{"formula": "InGaZnO4 in the amorphous phase", "case": "In atom (bonded to 6 O; 2.62 Å from the defect) at interstitial H (charge +1; as a hydroxyl; nearest metals In at 2.4 Å, In at 2.6 Å, Ga at 2.9 Å, In at 3.0 Å and Ga at 3.1 Å)", "xc": "r²SCAN", "remark": "not checked against measurements; a learned potential made the glass; without the cell's charged background, about 0.2 eV higher per unit of positive charge; with the core hole its sign may differ", "initial-state In 1s binding-energy shift (relative to its element's mean in the defect-free film) [eV]": 0.08, "initial-state In 1s binding-energy shift (relative to the same atom without the defect) [eV]": 0.11}